Ba2Sr2P2O (space group I4/mmm, #139) was studied in r2SCAN+rVV10, where its maximum directional lattice thermal conductivity at room temperature from the Boltzmann transport equation with r2SCAN equals 2.09 W m⁻¹ K⁻¹. Within r2SCAN, Al2S3 (space group Cc) is found to have a maximum directional lattice thermal conductivity at room temperature from the Boltzmann transport equation with r2SCAN of 13.13 W m⁻¹ K⁻¹. Within r2SCAN, ZnAl3SiN5 (space group P1, #1) (temperature: 300, grain: 20) is found to have a maximum directional lattice thermal conductivity at room temperature from the Boltzmann transport equation with r2SCAN of 67.11 W m⁻¹ K⁻¹, a directionally averaged lattice thermal conductivity κ_l at room temperature for a monoisotopic composition (Peierls–Boltzmann equation, r2SCAN) of 66.45 W m⁻¹ K⁻¹, a fractional four-phonon contribution to the inverse lifetime of heat-carrying phonons at room temperature from Boltzmann transport theory at the r2SCAN level of 1.9 %, a Λ_50 at room temperature (phonon BTE, r2SCAN) of 419.3 nm, a lattice thermal conductivity along the a axis at room temperature from the Boltzmann transport equation with r2SCAN of 61.29 W m⁻¹ K⁻¹ and a b-axis lattice thermal conductivity at room temperature from the Boltzmann transport equation with r2SCAN of 66.21 W m⁻¹ K⁻¹. Cd4GeTeS5 (space group Cc, #9) (temperature: 300) was studied in r2SCAN, where its maximum directional lattice thermal conductivity at room temperature from the Boltzmann transport equation with r2SCAN equals 1.89 W m⁻¹ K⁻¹, its directionally averaged lattice thermal conductivity κ_l at room temperature for a monoisotopic composition (Peierls–Boltzmann equation, r2SCAN) equals 1.69 W m⁻¹ K⁻¹, its fractional four-phonon contribution to the inverse lifetime of heat-carrying phonons at room temperature from Boltzmann transport theory at the r2SCAN level equals 16.4 %, its Λ_50 at room temperature (phonon BTE, r2SCAN) equals 153.3 nm, its lattice thermal conductivity along the a axis at room temperature from the Boltzmann transport equation with r2SCAN equals 1.86 W m⁻¹ K⁻¹ and its b-axis lattice thermal conductivity at room temperature from the Boltzmann transport equation with r2SCAN equals 1.48 W m⁻¹ K⁻¹. Within r2SCAN+rVV10, Tl2MgSnSe4 (space group I-42m) (temperature: 300) is found to have a maximum directional lattice thermal conductivity at room temperature from the Boltzmann transport equation with r2SCAN of 0.95 W m⁻¹ K⁻¹, a directionally averaged lattice thermal conductivity κ_l at room temperature for a monoisotopic composition (Peierls–Boltzmann equation, r2SCAN) of 0.53 W m⁻¹ K⁻¹, a fractional four-phonon contribution to the inverse lifetime of heat-carrying phonons at room temperature from Boltzmann transport theory at the r2SCAN level of 30.0 %, a Λ_50 at room temperature (phonon BTE, r2SCAN) of 3.7 nm, a lattice thermal conductivity along the a axis at room temperature from the Boltzmann transport equation with r2SCAN of 0.31 W m⁻¹ K⁻¹ and a b-axis lattice thermal conductivity at room temperature from the Boltzmann transport equation with r2SCAN of 0.31 W m⁻¹ K⁻¹. Within r2SCAN, ZnSb2 (space group P21/c, #14) (temperature: 300) is found to have a maximum directional lattice thermal conductivity at room temperature from the Boltzmann transport equation with r2SCAN of 8.80 W m⁻¹ K⁻¹, a directionally averaged lattice thermal conductivity κ_l at room temperature for a monoisotopic composition (Peierls–Boltzmann equation, r2SCAN) of 6.80 W m⁻¹ K⁻¹, a fractional four-phonon contribution to the inverse lifetime of heat-carrying phonons at room temperature from Boltzmann transport theory at the r2SCAN level of 11.3 %, a Λ_50 at room temperature (phonon BTE, r2SCAN) of 147.8 nm, a lattice thermal conductivity along the a axis at room temperature from the Boltzmann transport equation with r2SCAN of 5.66 W m⁻¹ K⁻¹ and a b-axis lattice thermal conductivity at room temperature from the Boltzmann transport equation with r2SCAN of 5.85 W m⁻¹ K⁻¹. Lu3TaO7 (space group C2221, #20) was studied in r2SCAN, where its maximum directional lattice thermal conductivity at room temperature from the Boltzmann transport equation with r2SCAN equals 2.65 W m⁻¹ K⁻¹. Within r2SCAN, ZnO2 (space group Pa-3, #205) (temperature: 300) is found to have a maximum directional lattice thermal conductivity at room temperature from the Boltzmann transport equation with r2SCAN of 12.83 W m⁻¹ K⁻¹, a directionally averaged lattice thermal conductivity κ_l at room temperature for a monoisotopic composition (Peierls–Boltzmann equation, r2SCAN) of 13.12 W m⁻¹ K⁻¹, a fractional four-phonon contribution to the inverse lifetime of heat-carrying phonons at room temperature from Boltzmann transport theory at the r2SCAN level of 5.9 %, a Λ_50 at room temperature (phonon BTE, r2SCAN) of 49.9 nm, a lattice thermal conductivity along the a axis at room temperature from the Boltzmann transport equation with r2SCAN of 12.83 W m⁻¹ K⁻¹ and a b-axis lattice thermal conductivity at room temperature from the Boltzmann transport equation with r2SCAN of 12.83 W m⁻¹ K⁻¹. Within r2SCAN+rVV10, Li2BeGe (space group F-43m, #216) (temperature: 300) is found to have a maximum directional lattice thermal conductivity at room temperature from the Boltzmann transport equation with r2SCAN of 7.45 W m⁻¹ K⁻¹, a directionally averaged lattice thermal conductivity κ_l at room temperature for a monoisotopic composition (Peierls–Boltzmann equation, r2SCAN) of 7.77 W m⁻¹ K⁻¹, a fractional four-phonon contribution to the inverse lifetime of heat-carrying phonons at room temperature from Boltzmann transport theory at the r2SCAN level of 6.1 %, a Λ_50 at room temperature (phonon BTE, r2SCAN) of 34.0 nm, a lattice thermal conductivity along the a axis at room temperature from the Boltzmann transport equation with r2SCAN of 7.45 W m⁻¹ K⁻¹ and a b-axis lattice thermal conductivity at room temperature from the Boltzmann transport equation with r2SCAN of 7.45 W m⁻¹ K⁻¹. Within r2SCAN, ordered Sn0.5Ge0.5O2 (space group Cmmm, #65) (temperature: 300) is found to have a maximum directional lattice thermal conductivity at room temperature from the Boltzmann transport equation with r2SCAN of 37.63 W m⁻¹ K⁻¹, a directionally averaged lattice thermal conductivity κ_l at room temperature for a monoisotopic composition (Peierls–Boltzmann equation, r2SCAN) of 33.86 W m⁻¹ K⁻¹, a fractional four-phonon contribution to the inverse lifetime of heat-carrying phonons at room temperature from Boltzmann transport theory at the r2SCAN level of 3.4 %, a Λ_50 at room temperature (phonon BTE, r2SCAN) of 62.5 nm, a lattice thermal conductivity along the a axis at room temperature from the Boltzmann transport equation with r2SCAN of 34.67 W m⁻¹ K⁻¹ and a b-axis lattice thermal conductivity at room temperature from the Boltzmann transport equation with r2SCAN of 25.41 W m⁻¹ K⁻¹. Within r2SCAN, MgGa2SiAs4 (space group I-42m) is found to have a maximum directional lattice thermal conductivity at room temperature from the Boltzmann transport equation with r2SCAN of 21.45 W m⁻¹ K⁻¹. CsYZnTe3 (space group Cmcm, #63) (temperature: 300) was studied in r2SCAN, where its maximum directional lattice thermal conductivity at room temperature from the Boltzmann transport equation with r2SCAN equals 1.60 W m⁻¹ K⁻¹, its directionally averaged lattice thermal conductivity κ_l at room temperature for a monoisotopic composition (Peierls–Boltzmann equation, r2SCAN) equals 0.99 W m⁻¹ K⁻¹, its fractional four-phonon contribution to the inverse lifetime of heat-carrying phonons at room temperature from Boltzmann transport theory at the r2SCAN level equals 14.6 %, its Λ_50 at room temperature (phonon BTE, r2SCAN) equals 9.5 nm, its lattice thermal conductivity along the a axis at room temperature from the Boltzmann transport equation with r2SCAN equals 1.60 W m⁻¹ K⁻¹ and its b-axis lattice thermal conductivity at room temperature from the Boltzmann transport equation with r2SCAN equals 0.40 W m⁻¹ K⁻¹.